Within r2SCAN+rVV10, the reaction O-InEt2* + H2O → O-InEt(OH)* + C2H6 (co-reactant's ligand exchange; following O-H* + InEt3 → O-InEt2* + C2H6; the grafted In is bonded to one O and one OH of the surface) on α-cristobalite SiO2(101) with 4.9 single silanols per nm² (1.63 nm² cell) (remark: charges from the smooth valence density) is found to have a Bader charge of the reacting In atom at the transition state of 1.55 e and a Bader charge of the reacting C atom at the transition state of -0.40 e. The reaction H* + H* → H2(g) (recombinative desorption) at two top atoms that face each other across a trough (In-H and As-H) on otherwise clean InAs(110) surface (1.57 nm² cell) was studied in r2SCAN+rVV10, where its Bader charge of the reacting In atom at the transition state equals 0.84 e and its Bader charge of the reacting As atom at the transition state equals -0.58 e. The reaction AsH2C(CH3)3(g) → AsHC(CH3)3* + H* (dissociative adsorption; AsHC(CH3)3 goes to the In atom and H to the P atom) at two top atoms that face each other across a trough (bare In and bare P) on clean InP(110) (1.47 nm² cell) was studied in r2SCAN+rVV10 (remark: charges from the smooth valence density), where its Bader charge of the reacting In atom at the transition state equals 0.86 e, its Bader charge of the reacting P atom at the transition state equals -0.71 e, its Bader charge of the reacting As atom at the transition state equals 0.26 e and its Bader charge of the reacting H atom at the transition state equals 0.02 e.